Simulation summary

- Hf₃N₅V₂ in R3̄m, no. 166: PBEsol electronic DOS in a window of about ±0.2 eV centered on the Fermi energy 0.474 states/eV per atom